Simulation summary

HSE06+D3(BJ) predicts that trigonal InGa7Se6S2 [P3m1] has a calculated energy gap of 1.81 eV.

DFT-r2SCAN gives orthorhombic Ba2Sc2Ag2S4TeSe [Amm2] a volume of 25.3 Å³/atom.

DFT (LDA) gives rhombohedral GeSb2Se2Te2 [R-3m] (+2% biaxial (10-10) strain at constant perpendicular cell length) a calculated energy gap of 0.00 eV.

WC predicts that monoclinic Mo2Ru2CN [Pm] has a DOS within ~0.2 eV of EF of 0.566 states/eV per atom.

PET-OMat-S (machine-learned potential) gives tetragonal WRuIr2 [I-4m2] a volume of 14.7 Å³/atom.

HSE12+SOC predicts that tetragonal La2YGe [P4/mmm] has a volume of 28.3 Å³/atom.

DFT-r2SCAN predicts that tetragonal Pd5InP [P4/mmm] has a calculated energy gap of 0.00 eV.

evGW0@r2SCAN predicts that GaAl5PAs5 [P3m1] (-2.4% biaxial strain in the (0001) plane) has a calculated minimum direct energy gap of 2.738 eV.

GFN1-xTB (tight binding) predicts that trigonal Ga3AlPAs3 [P3m1] ((0001) biaxial strain, ε = -1%) (remark: without LO-TO splitting) has a maximum zone-center phonon frequency (no LO-TO splitting) of 345 cm-1.

DFT (LDA) predicts that In3Ga2Tl2P7 [R3m] has a volume of 23.9 Å³/atom.

TPSSh gives trigonal HgZn7S6Te2 [P3m1] (+3% biaxial (0001) strain at constant perpendicular cell length) a calculated minimum direct energy gap of 0.827 eV.

HSE12 gives monoclinic Ag2CdSiSSe3 [Cm] (+2% biaxial (001) strain at constant perpendicular cell length) (remark: without LO-TO splitting) a maximum zone-center phonon frequency (no LO-TO splitting) of 469 cm-1.

r2SCAN+rVV10 gives tetragonal La2Co2AlSi [P4mm] a DOS within ~0.2 eV of EF of 0.528 states/eV per atom.

DFT-PBEsol gives orthorhombic CaMgSeS [Amm2] (remark: doubtful) a reciprocal of the direction-averaged inverse hole effective mass of 0.435 m_e.

DFT-HSE06 predicts that tetragonal HfZrNb2V4Ge4 [I4mm] has a wavenumber of the lowest-lying optical phonon at the Brillouin zone centre (negative if imaginary) of 94.79 cm-1.

DFT-PBEsol predicts that tetragonal ZrNiSi2 [P4/nmm] has a DOS within ~0.2 eV of EF of 0.623 states/eV per atom, a Hill-averaged shear modulus GH of 91.76 GPa, a Hill Young's modulus EH of 227.3 GPa, a single-crystal elastic constant C11 of 252.3 GPa, a single-crystal elastic constant C12 of 92.59 GPa and a single-crystal elastic constant C13 of 106.1 GPa.

BEEF-vdW predicts that o-hafnium oxide [Pca21] (+1.2% [100]/[010] shear strain) has an energy relative to the unstrained structure of 0.608 meV atom⁻¹ and a shearing stress of 1.462 GPa.

DFT-r2SCAN predicts that Ba2Bi2O2Te3 [C2/m] has an E_f of -1.56 eV/atom.

MACE-MPA-0+D3(BJ) (machine-learned potential) predicts that monoclinic Sr2ScNbO6 [C2/m] has a volume of 13.3 Å³/atom.

r2SCAN-L gives rock salt indium arsenide [Fm-3m] a DOS within ~0.4 eV of EF of 0.532 states/eV per atom.

PET-OMat-S (machine-learned potential) predicts that cubic Tl3TaS4 [I-43m] (remark: without LO-TO splitting) has a maximum zone-center phonon frequency (no LO-TO splitting) of 411 cm-1.

DFT-r2SCAN gives rhombohedral ScIn3AlN5 [R3m] (remark: without LO-TO splitting) a maximum zone-center phonon frequency (no LO-TO splitting) of 746 cm-1.

r2SCAN+rVV10 predicts that rhombohedral Pb5S3Se2 [R-3m] (-1.5% strain applied along the [0001] axis) has an energy relative to the unstrained structure of 0.980 meV atom⁻¹ and a σ (uniaxial, tension positive) of -0.751 GPa.

DFT-HSE06 predicts that GaBP2 [P3m1] (-3% biaxial strain in the (0001) plane) has an out-of-plane strain normal to (0001) of 0.821 %.